Calculated properties

* clean m-HfO2(-111), surface Hf atom (bonded to 6 O, and to N of the adsorbate; 1.3 Å below the adsorbate-free surface's top heavy atom) beside intact adsorbed NMe3, surface coverage 0.76 nm⁻²: r²SCAN ΔSCF on r²SCAN+rVV10 geometries (remark: its lab check passed, but had no case like this; less sure for a transition metal in a compound) Hf 4f7/2 relative binding energy (substrate line set to zero) 0.06 eV, initial-state contribution to the Hf 4f7/2 core-level shift relative to the substrate peak 0.02 eV, final-state term of ΔEB(Hf 4f7/2) relative to the substrate peak 0.04 eV